{"formula": "B2 CdLa", "xc": "r2SCAN", "remark": "without LO-TO splitting", "highest zone-center phonon frequency [cm⁻¹]": 98}
{"formula": "GeSi₇C₈", "sg": "P3m1, trigonal", "xc": "PBEsol", "remark": "without LO-TO splitting", "highest zone-center phonon frequency [cm⁻¹]": 931}
{"formula": "ZrVN₂", "sg": "P6̄m2, hexagonal", "xc": "PET-OMAD-S (machine-learned potential)", "remark": "without LO-TO splitting", "highest zone-center phonon frequency [cm⁻¹]": 649}
{"formula": "KBiTe2", "sg": "R-3m", "case": "+1.6% biaxial strain in the (0001) plane", "xc": "PBE", "remark": "without LO-TO splitting", "highest zone-center phonon frequency [cm⁻¹]": 118}
{"formula": "Pb2Si6CGe7", "sg": "P3m1", "xc": "PET-OMat-S (machine-learned potential)", "remark": "without LO-TO splitting", "highest zone-center phonon frequency [cm⁻¹]": 690}
{"formula": "ScRh3C", "sg": "Pm-3m", "xc": "r2SCAN", "remark": "without LO-TO splitting", "highest zone-center phonon frequency [cm⁻¹]": 392}
{"formula": "Mg3Zn4S2Se5", "sg": "R3m", "xc": "PET-OMAD-S (machine-learned potential)", "remark": "without LO-TO splitting", "highest zone-center phonon frequency [cm⁻¹]": 371}
{"formula": "cubic perovskite strontium tin oxide", "case": "under 5 GPa pressure", "xc": "PET-OMat-S (machine-learned potential)", "remark": "without LO-TO splitting", "highest zone-center phonon frequency [cm⁻¹]": 701}
{"formula": "YPb₃", "sg": "Pm3̄m, cubic", "xc": "PET-MAD-S 1.6 (machine-learned potential)", "remark": "without LO-TO splitting", "highest zone-center phonon frequency [cm⁻¹]": 114}
{"formula": "LiNi₄Au₂Cd", "sg": "Pmmm, orthorhombic", "xc": "PET-OMat-S (machine-learned potential)", "remark": "without LO-TO splitting", "highest zone-center phonon frequency [cm⁻¹]": 410}
{"formula": "InAlO₃", "sg": "P6₃/mmc, hexagonal", "case": "using the InGaO₃ cell parameters", "xc": "PET-OMat-S (machine-learned potential)", "remark": "without LO-TO splitting", "highest zone-center phonon frequency [cm⁻¹]": 680}
{"formula": "Al₂AsSb", "sg": "P3m1, trigonal", "xc": "PBE", "remark": "without LO-TO splitting", "highest zone-center phonon frequency [cm⁻¹]": 345}